compound; space group; case; theory; remark; Hf-177 isotropic HFCC [MHz]; ¹⁷⁷Hf anisotropic hyperfine parameter b (A∥ = a + 2b) [MHz]
o-HfO2; Pca21, No. 29; C–C complex (CO–CO), charge -1, spin 1/2, on the O site with 4 Hf at a mean 2.18 Å and the O site with 4 Hf at a mean 2.18 Å, about C1 symmetry, nucleus: Hf with 5 O at 2.07 to 2.22 Å and 2 C at 2.14 to 2.18 Å, 2.18 Å from the atom with the most spin; r2SCAN on HSE06 geometries; "hardly checked against measurements for such a metal; the electron may be partly the host's own; the orbital term is left out, and may be large; the isotropic part lacks core polarization"; -12.6; 0.41